Calculated properties

With PET-MAD-S 1.6 (machine-learned potential), we obtain for InTe (space group F-43m) an energy relative to the I4/mcm structure of 212.9 meV/atom. Calculations on hexagonal LaAlO3 (space group P63/mmc) with GGA-PBEsol yield an energy relative to the I4/mcm structure of 274.4 meV/atom.